Crystal & Space group & System & Functional & Remark & Result & lab value \\
\hline
CrB-type yttrium monosilicide & - & - & r2SCAN & - & ρ 4.47 g/cm^3; energy relative to the most stable decomposition products -77 meV atom⁻¹; cohesion energy 5.29 eV atom⁻¹; total DOS at the Fermi energy 0.48 per eV per atom & density = 4.53 g/cm³ (X-ray) \\
gallium nitride–amorphous AlSmO$_{3}$ interface & - & - & r2SCAN with hybrid band edges & a learned potential made the glass; this method failed a lab check: barrier for electrons; 4f levels left out & CBO (AlSmO$_{3}$ relative to GaN) 1.91 eV & - \\
Ga$_{4}$Tl$_{2}$O$_{9}$ & #193 & - & an estimate of the branch point (r2SCAN+rVV10) & - & branch-point energy relative to the valence band maximum 2.25 eV & - \\
Fm-3m Al(100) on F-43m ZrCoBi(100) & - & - & r2SCAN+rVV10 & - & shortest interatomic distance across the interface 2.37 Å; interface dipole 0.755 eV & - \\
Ti$_{2}$AlC(0001) (P6$_{3}$/mmc)/gallium arsenide (111)B (F$\bar{4}$3m) interface & - & - & r2SCAN+rVV10 & - & shortest interatomic distance across the interface 2.54 Å; interface dipole -0.510 eV & - \\
Ni4Be2Zn & I4mm & - & PBEsol & - & formation energy -0.35 eV atom⁻¹ & - \\
magnesium oxide (100) (Fm$\bar{3}$m)/strontium disulfide (100) (I4/mcm) interface, coincidence cell 4 & - & - & r2SCAN+rVV10 & - & ideal work of separation 0.470 J m⁻²; shortest interatomic distance across the interface 2.61 Å; interface dipole -0.269 eV & - \\
iridium(100) (Fm$\bar{3}$m)/barium zirconate (100) (Pm$\bar{3}$m) interface & - & - & r2SCAN+rVV10 & this method failed a lab check: work of separation & ideal work of separation 1.80 J m⁻² & - \\
magnesium oxide (100) (Fm$\bar{3}$m)/SiC$_{2}$N$_{4}$(100) (Pn$\bar{3}$m) interface & - & - & r2SCAN+rVV10 & - & shortest interatomic distance across the interface 1.67 Å; interface dipole -3.57 eV & - \\
molybdenum(110) contact to single-layer molybdenum ditelluride & - & - & r2SCAN+rVV10 with HSE06 band edges & this method failed a lab check: a barrier's change between two contacts, against spectra & Schottky barrier Φ$_{n}$ 0.632 eV; Schottky barrier Φ$_{p}$ 0.744 eV & - \\
LuIr3Ga2 & P6/mmm & (21-31) surface & PBEsol & - & surface energy per unit area 1.64 J m⁻² & - \\
Nb$_{2}$YRb$_{2}$CsO$_{8}$ & #164 & - & r2SCAN & - & shear modulus G 27 GPa; E 68 GPa & - \\